Calculations on Zn_Te in BaS3Te (Pnma, no. 62) with r2SCAN+rVV10, against HSE06's band edges yield an E_C − E_D of 2.07 eV and a defect acceptor level above the valence band edge of 1.36 eV.